{"compound": "monoclinic HfO2", "space_group": "P21/c", "system": "Sc on Hf's site next to Si on Hf's site, charge 0, spin 1/2, about C1 symmetry, nucleus: O with 1 O at 2.10 Å and 3 Hf at 2.10 to 2.16 Å, 2.1 Å from the atom with the most spin", "method": "HSE06 hybrid DFT", "remark": "a lower, rearranged state exists", "principal ¹⁷O hyperfine value (smallest in size) [MHz]": -3.18, "principal ¹⁷O hyperfine value (middle in size) [MHz]": -3.72, "principal ¹⁷O hyperfine value (largest in size) [MHz]": -229, "core-polarization part of the isotropic ¹⁷O hyperfine coupling [MHz]": 64.2}